DFT results

formula; case; functional; nearest-neighbour distance dNN of Ti (neighbour: S), charge 0 [Å]; off-centre displacement of the Ti atom at charge 0 [Å]; nearest-neighbour distance dNN of Ti (neighbour: S), charge -1 [Å]; off-centre displacement of the Ti atom at charge -1 [Å]
CdI2-type HfS2; Ti(Hf) center; DD-RSH-CAM; 2.43; 0.00; 2.49; 0.00